freestanding Hf0.5Zr0.5O2 membrane with (011) faces and 8 cation layers, derived from the polar oIII polymorph (Pca2_1), polar axis c, Hf and Zr in alternate planes, with 1 × (O replaced by NH) on each face per 37 Å² cell by one-shot HSE06 on r²SCAN+rVV10 orbitals and geometries (remark: this method missed its lab check; it may have no barrier to the lower form; sensitive to the arrangement of H; only metastable; the k-mesh can miss a band edge) -> ionisation energy I from bulk Ev at the surface with positive bound charge 6.34 eV, ionization energy (IE) from the bulk VBM at the face with negative polarization charge 7.47 eV